DFT results

With r2SCAN+SOC, we obtain for CuNb2Ti (space group P4mm, no. 99) an average DOS within approximately ±0.4 eV of the Fermi level of 0.979 states/eV per atom.
With r2SCAN+SOC, we obtain for a (100)-oriented surface of In4SbTe3 (space group I4/mmm, no. 139) (12.3 Å thin film) a computed bandgap of 0.00 eV.
With SCAN+rVV10, we obtain for L12 Ni3Pt an average DOS within approximately ±0.4 eV of the Fermi level of 1.111 states/eV per atom, a spin polarisation in the vicinity of the Fermi level of -69.56 % and a maximum local spin moment of 0.892 μ_B.
With r2SCAN+SOC, we obtain for a neutral Te vacancy (site 1 of 2) in Rh2Te (space group P31m) (27-atom cell, Rh-rich) (remark: doubtful: it includes the strain energy of another functional's geometry) a formation enthalpy of 2.91 eV.
Calculations on P substituting for Se (site 3 of 7) in Ga5Al3Se7S (space group P3m1) (14.3% P) with r2SCAN+D3(BJ) yield a cell length a of 3.745 Å, a cell length c of 31.48 Å, a mean dopant-site bond length (CN = 3) of 2.268 Å and a ΔV_atom/V_atom of -1.491 %.
Calculations on Gd substituting for Ti (12-fold site) in Ti5Se4 (space group I4/m) (1 in 15) with r2SCAN (remark: doubtful: it includes the strain energy of another functional's geometry) yield a substitutional energy of 1.69 eV.
With HSE06, we obtain for a Ga_Tl center in KO2Tl (space group R-3m, no. 166) (1 out of 13) a computed width of the largest electronic gap close to E_F of 2.127 eV and a computed gap between the highest occupied and lowest unoccupied levels of 2.127 eV.
With PBEsol, we obtain for a neutral As_Sb center in As2B4PSb (space group Pmm2, no. 25) (periodic cell with 32 atoms) a computed width of the largest electronic gap close to E_F of 0.581 eV and a computed gap between the highest occupied and lowest unoccupied levels of 0.581 eV.
With HSE12s, we obtain for a (110)-oriented surface of CuIrPdTi (space group F-43m, no. 216) (4.3 Å thin film) (remark: doubtful: the cells may differ in a second way, such as a distortion that only some of them made, so their differences needn't come from the stated change) a work function φ of 4.52 eV.
With MS-B86bl, we obtain for a (11-20)-oriented surface of mitrofanovite Pt3Te4 (space group R-3m, no. 166) (10.0 Å thin film) an average DOS within approximately ±0.2 eV of the Fermi level of 0.469 states/eV per atom.
With LAK, we obtain for Cs3Po4Ta (space group I-43m, no. 217) a computed bandgap of 1.46 eV.
Calculations on Cd2S5SeTe2Zn6 (space group Cm, no. 8) with PBEsol yield a m_e* of 0.12 m₀.